DFT results

r²SCAN ΔSCF on r²SCAN+rVV10 geometries gives a surface Hf atom (bonded to 5 O and H; 0.9 Å below the adsorbate-free surface's top heavy atom) beside reacted trisilylamine (split into H8NSi3 (on Hf and O) and H (on Hf)) on HfO2(001) (monoclinic, clean surface) (adsorption density 0.95 nm⁻²) (remark: its lab check passed, but had no case like this; the surface is metastable, as it has a lower form; its calibration, in a metal, may not carry over; other products may be lower; less sure for a transition metal in a compound) a BE(Hf 4f7/2) relative to E_vac of the surface prior to adsorption (single-line experimental calibration) of 21.84 eV.